With DFT-HSE06, we obtain for the (B_C + H_i) complex in 3C-carborundum (3C polytype, charge +1, spin 1/2, about C2v symmetry, nucleus: C with 4 Si at 1.87 to 1.89 Å, 3.12 Å from the atom with the most spin, mean of 4 alike) (remark: probably depends on the cell's size) an isotropic ¹³C hyperfine coupling a of 2.02 MHz, an axial ¹³C hyperfine coupling b (A∥ = a + 2b) of 2.95 MHz, a net spin on the atom (in its Voronoi cell) of 0.025 electrons, a net s spin on the atom (in its PAW sphere) of 0.001 electrons and a net p spin on the atom (in its PAW sphere) of 0.015 electrons.